DFT results

| Formula | Symmetry | experiment | Method | Computed Eg [eV] |
|---|---|---|---|---|
| rutile SnO2 | P42/mnm | band gap 3.6 eV (n-type) | PBE0 | 3.46 |
| ZB InP | - | band gap 1.35 eV (sphalerite, at Γ) | HSE06@PBE | 1.09 |